DFT results

r²SCAN gives Na$_{6}$AgCl$_{8}$ [Fm$\bar{3}$m] a Bader partial charge averaged over Na sites of 0.88 e, a Bader partial charge averaged over Ag sites of 0.83 e and a Bader partial charge averaged over Cl sites of -0.77 e. r²SCAN gives cubic Laves phase PrPt$_{2}$ a G-modulus of 71.5 GPa, a Young's modulus of 187 GPa, a Poisson's ratio (μ) of 0.31, a mass per unit volume of 14.9 g/cm³, a bulk modulus (K) of 165 GPa and a universal anisotropy index A^U of 0.16. r2SCAN+rVV10 gives C$_{16}$H$_{15}$NO$_{3}$ [P$\bar{1}$] an effective mass of holes at 9° to the b-axis of 21 m_0 and a valence-band hole effective mass at an angle of 12° to a of 36 m_0. r2SCAN+rVV10 predicts that SrAg2Sb2 [I4/mmm] has a 4d-projected local density of states at the Fermi level per eV per strontium atom of 0.39, a 4d-projected local density of states at the Fermi level per eV per silver atom of 0.063, a 5s-projected local density of states at the Fermi level per eV per antimony atom of 0.075 and a 5p-projected local density of states at the Fermi level per eV per antimony atom of 0.60. r²SCAN gives SrIn3Sn [Cmcm] an electric field gradient V$_{zz}$ at Sr of -0.70 ×10²¹ V/m², a η$_{Q}$(Sr) of 0.34, a Sr quadrupolar coupling constant C$_{Q}$ (absolute value) of 5.14 MHz, a position of the highest-frequency peak in the strontium NQR spectrum of 0.849 MHz, an electric field gradient V$_{zz}$ at Sn of 4.33 ×10²¹ V/m² and a η$_{Q}$(Sn) of 0.36. r²SCAN gives Ba2SrMg [P4/mmm] an Im ε$_{inter}$ at ħω = 0.5 eV of 35, an Im ε$_{inter}$ at ħω = 0.75 eV of 33, an Im ε$_{inter}$ at ħω = 1 eV of 27, an Im ε$_{inter}$ at ħω = 1.25 eV of 19, an Im ε$_{inter}$ at ħω = 1.5 eV of 13 and an Im ε$_{inter}$ at ħω = 2 eV of 6.0. r²SCAN predicts that LaCoNi$_{2}$ [R3m] has a magnetization M of 0.51 μB per atom. r²SCAN gives La$_{2}$Fe$_{2}$C$_{2}$N [C2/m] a 5d-projected electron count per La site in the occupied bands of 1.9, an E$_{F}$-referenced center of mass of the occupied La 5d partial DOS of -3.06 eV, a 4f-projected electron count per La site in the occupied bands of 0.2, an E$_{F}$-referenced center of mass of the occupied La 4f partial DOS of -2.13 eV, a 3d-projected electron count per Fe site in the occupied bands of 6.5 and an E$_{F}$-referenced center of mass of the occupied Fe 3d partial DOS of -3.04 eV.